First-principles data

formula; symmetry; method; VB1–VB2 splitting [eV]
Y₄N₂S₃; C2/m; r2SCAN; 0.65